First-principles data

## cadmium hafnate (CdHfO3) (Cmcm, #63)
r2SCAN+D3(BJ) results
average high-frequency dielectric constant: 4.711
zero-frequency electronic refractive index (directional average): 2.170